Calculated properties

Pd3P [Pnma] (r2SCAN structure, axes c < a < b) was studied in hybrid DFT (HSE06), where its ⟨vF⟩ equals 6.39 ×10⁵ m/s. shandite-type In2Rh3S2 (r2SCAN-optimized geometry) was studied in hybrid DFT (HSE06), where its ⟨vF⟩ equals 5.03 ×10⁵ m/s. Within r²SCAN + spin-orbit coupling, Pb3Zr5 [P63/mcm] (r2SCAN-optimized geometry) is found to have a ⟨vF⟩ of 3.35 ×10⁵ m/s. Within LAK, YCBr [C2/m] (geometry optimized at the r²SCAN level, axis convention b < a < c) (remark: without dispersion, so weakly bound layers or chains may lie too far apart) is found to have a ⟨vF⟩ of 7.32 ×10⁵ m/s. Heusler AlScPd2 [Fm-3m] (r2SCAN-optimized geometry) was studied in LAK (remark: the lattice has imaginary phonons at 295 K in one or more functionals), where its ⟨vF⟩ equals 6.83 ×10⁵ m/s. tetragonal pentatungsten trisilicide (r2SCAN-optimized geometry) was studied in LAK, where its ⟨vF⟩ equals 4.45 ×10⁵ m/s. Within LAK, NiCaGe [P4/nmm] (r2SCAN-optimized geometry) is found to have a ⟨vF⟩ of 4.40 ×10⁵ m/s. NiWP [P-62m] (r2SCAN-optimized geometry) was studied in LAK, where its ⟨vF⟩ equals 2.69 ×10⁵ m/s. tantalum digermanide (TaGe2) [P6222] (r2SCAN-optimized geometry) was studied in DFT (r2SCAN), where its ⟨vF⟩ equals 5.24 ×10⁵ m/s. L10 silver antimony telluride (r2SCAN-optimized geometry) was studied in hybrid DFT (HSE06) (remark: without dispersion, so weakly bound layers or chains may lie too far apart; the lattice has imaginary phonons at 295 K in one or more functionals), where its ⟨vF⟩ equals 8.26 ×10⁵ m/s. Within hybrid DFT (HSE06), shandite-type Sn2Ni3S2 (r2SCAN-optimized geometry) is found to have a ⟨vF⟩ of 7.54 ×10⁵ m/s. Pd3NaH2 [Cmmm] (r2SCAN-relaxed structure, c < a < b) was studied in DFT (r2SCAN), where its ⟨vF⟩ equals 6.44 ×10⁵ m/s. Within DFT (PBEsol), rocksalt yttrium monotelluride [Fm-3m] (r2SCAN-optimized geometry) (remark: without dispersion, so weakly bound layers or chains may lie too far apart; the lattice has imaginary phonons at 295 K in one or more functionals) is found to have a ⟨vF⟩ of 7.92 ×10⁵ m/s. Within LAK, zirconium diarsenide (ZrAs2) [Pnma] (geometry optimized at the r²SCAN level, axis convention b < a < c) is found to have a ⟨vF⟩ of 4.97 ×10⁵ m/s. ScIr3Si7 [R-3c] (r2SCAN structure) was studied in DFT (PBEsol) (remark: its Fermi surface is small, so slight doping could change this greatly), where its ⟨vF⟩ equals 2.83 ×10⁵ m/s. Within DFT (r2SCAN), Rb3Cu8S6 [C2/m] (r2SCAN structure, axes b < c < a) is found to have a ⟨vF⟩ of 2.21 ×10⁵ m/s.